Calculated properties

scheelite-type VYO₄(101), 9.1 Å film
functional: r2SCAN+rVV10
electron affinity: 2.98 eV

Zn₅Cd₃Te₈ (P1)
functional: N12
calculated widest gap near the Fermi level: 0.806 eV
calculated gap between filled and empty levels: 0.806 eV

B-Ta₂O₅, Ag(Ta), 1 in 8
functional: DFT-PBEsol
substitution energy: 12.80 eV

TiPd2Au4 (C2/m), (100) surface, 4.5 Å film
functional: PET-OMAD-S (machine-learned potential)
surface energy: 1.57 J/m²

Cd5SSe2Te2 (Cm)
functional: DFT-PBEsol
volume: 29.6 Å³ per atom

BaAgSi (P63/mmc), (11-20) surface, 4.4 Å film
functional: HISS
work function: 2.90 eV

ScRhPtIn (I-4m2), (100) surface, 10.7 Å film
functional: MACE-MPA-0 (machine-learned potential)
surface energy: 1.30 J/m²

Sc3Cu3SiGe2 (P31m)
functional: DFT-PBEsol
density of states within about 0.4 eV of the Fermi level: 0.241 states/eV per atom

Al₅Rh₆Ti(010) (Cmmm), 12.6 Å film
functional: DFT-r2SCAN
density of states within about 0.2 eV of the Fermi level: 0.377 states/eV per atom

ScO₂ (C2/m)
functional: DFT-r2SCAN
formation energy: -3.15 eV per atom

AlInPSb (P3m1), neutral Sb(In), 36-atom cell
functional: DFT (LDA)
density of states within about 0.4 eV of the Fermi level: 0.153 states/eV per atom

Sn₂AuCuU₂ (P6̄m2)
functional: MS-B86bl
density of states within about 0.4 eV of the Fermi level: 1.269 states/eV per atom
spin polarisation near the Fermi level: 43.64 %
largest spin moment on one atom: 2.498 μB